Simulation summary

Within HSE06 on r2SCAN geometries, an O atom (bonded to 2 In and 1 Ga; 2.99 Å from the defect) at interstitial H (charge -1; as H on metal; nearest metals In at 1.9 Å, In at 2.0 Å, Ga at 2.8 Å, Ga at 3.2 Å and In at 3.4 Å) in amorphous In-Ga oxide (In:Ga = 3:1) (remark: such values missed their lab check; a learned potential made the glass; usually not the lowest form at this charge) is found to have a nuclear quadrupole coupling constant C_Q of ¹⁷O of 5.88 MHz.
Within B2GP-PLYP-D3(BJ)//ωB97X-D3(BJ), the gas-phase dissociative electron attachment e⁻ + PHEt → PH⁻ + C2H5 (remark: not checked against measurements) is found to have an Eth (thermochemical, 0 K) of 1.79 eV.
Within DFT-LDA, perovskite SrTiO3 with 5 Sr replaced by Ba in a supercell of 8 formula units (single SQS, zero stress, space group Cm, pseudocubic a ≤ b ≤ c) (remark: the same calculation in PBEsol on the r2SCAN+rVV10 structure missed its lab check) is found to have an ε∞,aa of 6.37, a high-frequency dielectric constant along b of 6.34 and an ε∞ (E ∥ c) of 6.34.
the reaction HI* + O* → OH* + I* on Rh(111) was studied in rev-vdW-DF2 (remark: not checked against measurements), where its ΔrE for separately adsorbed species equals -1.74 eV.
Within optB88-vdW//rev-vdW-DF2, *Mo(NH3)F6 → *MoF6 + *NH3 on β-Mo2N(001) (Mo/N-terminated) (remark: this method puts whole depositions too far uphill; the program warned about an electronic state) is found to have a ΔrE for separately adsorbed species of 0.02 eV.
a free-standing (210) film of 16 cation layers cut from rock salt (Fm-3m) MgO (2×1 cell, with 2 H2O taken up on each face per 39 Å² cell) was studied in PBEsol on r2SCAN+rVV10 geometries (remark: not checked against measurements), where its energy relative to the bulk rock salt (Fm-3m) phase and free H2O at 0 K equals 39.2 meV per cation.
Within CCSD(T)//PBE0-D3(BJ), the gas-phase reaction GeMe3(acac) → GeMe2(acac) + Me (acac: acetylacetonato) is found to have a ΔH_diss(298 K) of the bond of 236.9 kJ/mol.
an O dangling bond (backed by two Hf) with Cl in place of the O near the interface of amorphous HfO2 on monolayer WSe2 (a-HfO2 side of interface 1, d = 1.5 Å) was studied in HSE06+D3(BJ) (remark: one site in one model; shallow levels aren't counted), where its q (stable for all EF in the 1L-WSe2 gap) equals 0.00 e.